Computed values

Bis(ethylcyclopentadienyl)ruthenium adsorbed on a full inhibitor layer of octylphosphonic acid (bound by OctPO3H2 + OH* → PC8H18O3* + H2O; 4.1 per nm²), less one molecule per cell, on amorphous SiO2 film surface with an areal OH density of 4.1/nm² (in-plane cell area 1.45 nm², pressure of the gas 10 Pa) was studied in transition-state theory on HSE06-D3(BJ)//r2SCAN+rVV10 (remark: not checked against measurements; one patch of a glass that a learned potential made; the reference layer relaxed to a lower form; the slab has a lower form; with estimated vibrations), where its log10 of the equilibrium fractional coverage by the intact molecule, ignoring reactions (250 °C) equals -8.2.

(cyclopentadienyl)tris(dimethylamido)hafnium adsorbed on a full inhibitor layer of 1,2,4-triazole (bound by triazole + OH* → C2H2N3* + H2O; 4.2 per nm²) on amorphous HfO2 with 6.7 OH per nm² (1.19 nm² cell, gas at 10 Pa) was studied in transition-state theory on HSE06-D3(BJ)//r2SCAN+rVV10 (remark: not checked against measurements; one patch of a glass that a learned potential made; with estimated vibrations), where its log10 of the equilibrium fractional coverage by the intact molecule, ignoring reactions (250 °C) equals -11.5.

Tetraisopropoxohafnium adsorbed on a full inhibitor layer of butanethiol (bound by BuSH → C4H9S* + ½ H2; 6.1 per nm²), less one molecule per cell, on W(110) (clean surface) (in-plane cell area 1.48 nm², pressure of the gas 10 Pa) was studied in transition-state theory on r2SCAN+rVV10 (remark: not checked against measurements; the reference layer relaxed to a lower form; with estimated vibrations), where its log10 of the equilibrium fractional coverage by the intact molecule, ignoring reactions (250 °C) equals -9.7.

Within transition-state theory on rev-vdW-DF2//r2SCAN+rVV10, tricarbonyl(trimethylenemethane)ruthenium adsorbed on a full inhibitor layer of butylamine (bound by BuNH2 → C4H10N* + ½ H2; 2.5 per nm²) on Ru(0001) (clean surface) (in-plane cell area 1.57 nm², pressure of the gas 10 Pa) (remark: not checked against measurements; it binds more strongly between the inhibitors; with estimated vibrations) is found to have a log10 of the equilibrium fractional coverage by the intact molecule, ignoring reactions (250 °C) of -9.4.

H2 adsorbed on Si(100)-(2×1), with one H on each dimer atom, carrying the product of Mo(MeCp)(CO)2(NO) → Mo(MeCp)(CO)(NO)* + CO (1.18 nm² cell, gas at 10 Pa) was studied in transition-state theory on ωB97M-V//r2SCAN+rVV10 (remark: not checked against measurements), where its log10 of the equilibrium fractional coverage by the intact molecule, ignoring reactions (250 °C) equals -6.8.

H2O adsorbed on a full inhibitor layer of ethanol (bound by EtOH + OH* → C2H5O* + H2O; 3.4 per nm²) on amorphous WO3 with 4.1 × 10¹⁴ OH/cm² (model of W native oxide) (in-plane cell area 1.46 nm², pressure of the gas 10 Pa) was studied in transition-state theory on rev-vdW-DF2//r2SCAN+rVV10 (remark: r2SCAN+rVV10 missed its lab check on layers' densities and losses; one patch of a glass that a learned potential made), where its log10 of the equilibrium fractional coverage by the intact molecule, ignoring reactions (250 °C) equals -7.9.

Within transition-state theory on optB88-vdW//r2SCAN+rVV10, MoCl5 adsorbed on a full inhibitor layer of diethyl disulfide (bound by Et2S2 → 2 C2H5S*; 2.8 per nm²) on bare TiN(100) slab (in-plane cell area 1.78 nm², pressure of the gas 10 Pa) (remark: not checked against measurements; its electronic state is in doubt; the adsorbed precursor is ionized, so this holds only at about one per cell; with estimated vibrations) is found to have a log10 of the equilibrium fractional coverage by the intact molecule, ignoring reactions (400 °C) of -3.1.

Within transition-state theory on rev-vdW-DF2//r2SCAN+rVV10, tris(dimethylamino)silane adsorbed on a full inhibitor layer of aniline (bound by aniline → C6H6N* + ½ H2; 5.4 per nm²) on bare Cu(111) (1.48 nm² cell, gas at 10 Pa) (remark: not checked against measurements; with estimated vibrations) is found to have a log10 of the equilibrium fractional coverage by the intact molecule, ignoring reactions (250 °C) of -11.6.